Calculated properties

PET-MAD-S 1.6 (machine-learned potential) predicts that SnPbAuCl7 (P1) has a lowest Γ-point phonon frequency excluding acoustic modes (imaginary reported as negative) of 32.47 cm-1.
LDA (VWN) gives Ir1 Pt10 Rh1 (I4/mmm) (under 4.5 GPa) a N(E) within ~0.4 eV of EF of 1.456 states/eV per atom.
MACE-MPA-0 (machine-learned potential) predicts that W3Te4S2 (P1) (remark: doubtful: it includes the strain energy of another functional's geometry) has a ΔE_mix vs. R3m WS2 and R3m WTe2 of 64.72 meV per atom.
PET-MAD-S 1.6 (machine-learned potential) predicts that Al1 Nb1 W10 (P-1) has a formation energy of -0.02 eV per atom.
DFT (r2SCAN) predicts that Ge2 Hf1 O8 Ti1 (I-4) has a volume per atom of 9.9 A^3/atom.
hybrid DFT (HSE06) gives Au4 Nb1 V3 (I4/mmm) a formation energy of -0.18 eV per atom.
hybrid DFT (HSE06) predicts that Ru3PtGeSi3 (P4mm) has a calculated band-gap energy of 0.00 eV.
DFT (PBEsol) gives Zr2TiPt3GeSi2 (Imm2) a low-frequency dielectric constant of 21.6.